Computed values

H-terminated Si(110) (one H per surface Si atom), one impact of a neutral 25 eV Ar atom, at normal incidence onto a 0 K slab, aimed 0.1 Å from the highest Si, flight line 0.91 Å from H (1.2 Å above the top) and 0.10 Å from Si (at the top), depth below the top host atom, heights above it negative by r2SCAN molecular dynamics (remark: one trajectory, not a mean) -> E_kin of the slab at 58.4 fs 13.29 eV, E_kin of the slab at 92 fs 7.01 eV, E_kin of the slab at 153.1 fs 5.96 eV, E_kin of the slab at 189.8 fs 8.20 eV, E_kin of the slab at 227.1 fs 7.10 eV, E_kin of the slab at 292.1 fs 6.86 eV
thermal ALD of CuAl2 on Al-terminated θ-CuAl2(001) from Cu(hfac)(cod), then Al(N(CH3)2)3, then H2, doses: 10 Pa for 2 s then 100 Pa for 10 s then 100 Pa for 10 s, with 5 s purges, cod: 1,5-cyclooctadiene, hfac: hexafluoroacetylacetonate by a mean-field microkinetic model on r2SCAN+rVV10//rev-vdW-DF2 (worse than guessing on published processes) (remark: this model missed its lab check; the precursor already loosens a ligand as it lands; the model has no sink for the precursor's carbon, so any that stays limits growth; saturation is unsure, as dense layers rebuild the surface; no growth of CuAl2, with solid Al2O3 favoured; that may be false, as this functional puts deposition too far uphill) -> net per-cycle Al growth at 100 °C 0.00 atoms/nm², net per-cycle Cu growth at 100 °C 0.00 atoms/nm²